{"compound": "Zn2CoO4", "space_group": "P4122", "method": "r²SCAN+U", "average volume of zinc atoms by Bader partitioning [Å³]": 9.5, "average volume of cobalt atoms by Bader partitioning [Å³]": 6.7, "average volume of oxygen atoms by Bader partitioning [Å³]": 11.2}